Task: estimate the DFT-r2SCAN result for Zr3Ni2PtAl3 (P-62m).
Answer: shear modulus 54.9 GPa, modulus of elasticity 147 GPa, ν 0.34, crystallographic density Dx 7.45 g/cm3, bulk modulus under hydrostatic loading 151 GPa and universal anisotropy index A^U 2.1

Task: estimate the DFT-r2SCAN result for RbNbO3 (#2).
Answer: shear modulus 21.6 GPa, modulus of elasticity 55.9 GPa, ν 0.29, crystallographic density Dx 4.30 g/cm3, bulk modulus under hydrostatic loading 39.5 GPa and universal anisotropy index A^U 1.5

Q: What does r2SCAN+rVV10 give for Ba3Ga2As4 (C2/m)?
A: The shear modulus is 18.6 GPa, the modulus of elasticity is 47.6 GPa, the ν is 0.28, the crystallographic density Dx is 5.41 g/cm3, the bulk modulus under hydrostatic loading is 34.9 GPa and the universal anisotropy index A^U is 0.78.

Task: estimate the DFT-r2SCAN result for Bi2Pd(SeO3)4 (P21/c).
Answer: shear modulus 21.6 GPa, modulus of elasticity 55.2 GPa, ν 0.28, crystallographic density Dx 5.71 g/cm3, bulk modulus under hydrostatic loading 38.3 GPa and universal anisotropy index A^U 1.6